Simulation summary

Cu2HgSiTeS3 in Cm
functional: DFT (r2SCAN)
shear modulus μ: 27 GPa
Young's modulus of elasticity: 71 GPa

BiKTe2 in R-3m, #166, temperature: 600, bands: hse06, carriers: holes, doping: 19
functional: AMSET without the carriers' screening of phonons (r2SCAN's bands fitted to HSE06's, with spin-orbit coupling)
p-type Seebeck coefficient S (10¹⁹ cm⁻³, 600 K, AMSET): 535 μV K⁻¹
peak thermoelectric power factor (PF) for holes calculated with AMSET at 600 K: 7.2 μW/(cm K²)
(S²σ)_max for hole doping along the highest-PF axis (AMSET, T = 600 K): 10.2 μW/(cm K²)
best-to-worst-axis S²σ ratio at 600 K from AMSET, at the hole concentration that maximises the best-axis S²σ: 8.5
peak p-type ZT at 600 K with an assumed lattice thermal conductivity: 0.37

TaTiCN in P4/mmm, #123
functional: DFT (r2SCAN)
theoretical density: 10.19 g/cm3
signed distance to the hull of all other phases (positive above): 50 meV atom⁻¹
atomization energy per atom: 7.53 eV/atom
DOS at the Fermi level: 0.36 per eV per atom

Sr5Ge2N6 in C2/c, #15
functional: DFT (r2SCAN)
bulk modulus B0: 82 GPa

Nd2PdPtO5 in P41
functional: DFT (r2SCAN)
theoretical density: 9.12 g/cm3
signed distance to the hull of all other phases (positive above): -10 meV atom⁻¹

TcNb2Se in P4/nmm, #129
functional: DFT (r2SCAN)
signed distance to the hull of all other phases (positive above): 201 meV atom⁻¹

Mo2SnO8 in P2_13, #198
functional: DFT (r2SCAN)
E_form: -2.0 eV/atom

FeBiO3 in Cc, #9, (2 0 -1) slab
functional: r2SCAN+U
surface energy: 0.9 J/m^2